Crystal & Space group & Case & Theory & Result \\
\hline
monoclinic Ti₄Ge₂Ni₅Si & C2 & - & MACE-MPA-0 (machine-learned potential) & average volume per atom 13.5 Å^3/atom \\
monoclinic Mg₂CdZnO₄ & Cm & V_Zn⁰ center (site 1 of 2), 32-atom cell, chemical potentials of the pure elements & DFT-PBE & energy of formation 4.36 eV \\
RuNiGe2 & P21 & (100) surface, 9.4 Å film & DFT-PBEsol & E_surf 1.71 J/m^2 \\
Sn2Ge4Se3Te3 & Cm & (010) surface, 18.8 Å film & DFT-PBEsol & E_surf 0.33 J/m^2 \\